With MVS, we obtain for CsNbS$_2$ (#187) (remark: doubtful) an electron band mass of 0.81 m_e.